Simulation summary

| compound | case | theory | remark | mean Bader charge of the Si bonded to it (before the kick) [e] |
|---|---|---|---|---|
| hydrogen-terminated silicon (110) surface (one H per topmost atom) after uptake of 1.6 HF per square nanometer | recoil ejection of H from the surface, kick along the outward normal to the H atom, which has 1 H-Si bond to the surface and lies 0.71 Å below the highest atom, 1.25 nm² cell at 0 K | DFT (r2SCAN) | Bader's method divides the host's own bonds unreliably | 2.10 |